Computed values

With DFT-r2SCAN, we obtain for orthorhombic V2MnGa in Immm an average volume per atom of 13.8 Å3/atom.